{"compound": "ZnSe", "system": "Fe interstitial defect, charge +1, 3 unpaired electrons", "method": "HSE06", "Fe–Se distance (4th to 6th nearest Se atoms) [angstrom]": 2.87, "bond-stretching force constant k between Fe and its 4th through 6th closest Se atoms [eV/Å²]": 0.8}